First-principles data

Formula  Space group  Case  Functional  Remark  Energy measured from that of the C222 ordering with an unlike-pair fraction of 67% [meV atom⁻¹]
SnSi2O6  C222  P2 order with 67% unlike pairs  rigid-ion Morse (force field)  doubtful: a label or description may not fit the structure that was computed  15.92